First-principles data

r²SCAN gives Fe7Ir (space group I4/mmm) an iron 3d occupation number per atom of 6.7, an E_F-referenced center of mass of the occupied Fe 3d partial DOS of -2.46 eV, an iridium 5d occupation number per atom of 8.1 and an E_F-referenced center of mass of the occupied Ir 5d partial DOS of -3.27 eV.
r2SCAN+rVV10 predicts that BaIrBi3 (space group Pmn2_1) has a barium 5p occupation number per atom of 6.0, an E_F-referenced center of mass of the occupied Ba 5p partial DOS of -13.97 eV, an iridium 5d occupation number per atom of 8.3, an E_F-referenced center of mass of the occupied Ir 5d partial DOS of -2.65 eV, a bismuth 6s occupation number per atom of 1.8 and an E_F-referenced center of mass of the occupied Bi 6s partial DOS of -11.13 eV.
r2SCAN+U gives CsMnF4 (space group P4/n) a cesium 5p occupation number per atom of 6.0, an occupied Cs 5p band centre relative to the VBM of -6.33 eV, a manganese 3d occupation number per atom of 4.8, an occupied Mn 3d band centre relative to the VBM of -3.59 eV, a fluorine 2p occupation number per atom of 5.7 and an occupied F 2p band centre relative to the VBM of -3.60 eV.
r²SCAN gives La8CoAu2 (space group C2/m) a lanthanum 5d occupation number per atom of 2.2, an E_F-referenced center of mass of the occupied La 5d partial DOS of -1.20 eV, a lanthanum 4f occupation number per atom of 0.1, an E_F-referenced center of mass of the occupied La 4f partial DOS of -1.14 eV, a cobalt 3d occupation number per atom of 7.9 and an E_F-referenced center of mass of the occupied Co 3d partial DOS of -1.70 eV.